Simulation summary

r2SCAN+D3(BJ)-ATM gives ZrS2Br2 [P-1] an average volume per atom of 27 Å³ per atom.
SOGGA11 gives YZn2Ga2 [Fmmm] an average volume per atom of 20 Å³ per atom.
GGA-PBEsol gives Ti3CN2 [No. 63] an average volume per atom of 9 Å³ per atom.
GGA-PBEsol gives Ti5MoC6 [No. 12] an average volume per atom of 10 Å³ per atom.